Computed values

Formula, Symmetry, Method, Computed bandgap [eV]
SnAg₂BaTe₄, No. 23, HSEsol, 0.1